Compound  Symmetry  Method  Bulk modulus K [GPa]
PtAl2 intermetallic  Fm-3m  DFT-r2SCAN  141